Simulation summary

We ran rev-vdW-DF2 on the reaction Al(C2H5)(acac)* → Al(acac)* + C2H5* on Al/Ir-terminated IrAl(110) (acac: acetylacetonate) (remark: this method puts whole depositions too far uphill) and found that its reaction energy with each species adsorbed separately is 0.17 eV.
We ran RPBE on a single Cu adatom on one layer of pseudomorphic Cu on Ir(111) (remark: not checked against measurements; the added element's arrangement is assumed) and found that its adatom migration barrier for hopping in the most favourable direction is 0.091 eV.
We ran DFT-r2SCAN on an O atom (bonded to 1 Ga and 2 Zn; 3.98 Å from the defect) at interstitial H (charge +1; as a hydroxyl; nearest metals Zn at 2.6 Å, Zn at 2.7 Å, Zn at 2.8 Å, Zn at 3.0 Å and Zn at 3.0 Å) in amorphous Ga-Zn oxide (Ga:Zn = 1:5) (remark: such values missed their lab check; a learned potential made the glass; includes a lasting rearrangement of the glass) and found that its oxygen-17 quadrupolar coupling C_Q is 4.66 MHz and its electric field gradient asymmetry parameter is 0.83.
We ran G0W0@r2SCAN + r2SCAN relaxation energies on a Ru interstitial defect in YAl3N4 (Cm, no. 8) (alloy with ordered site occupancies) (remark: a lower state may be missing; less sure for a partly filled d or f shell; an unsure finite-size correction; the host's gap may be too narrow; the guest may have taken a host atom's site; not converged with the cell's size; not checked against measurements) and found that its (+4/+2) defect level above the top of the valence band is 1.04 eV.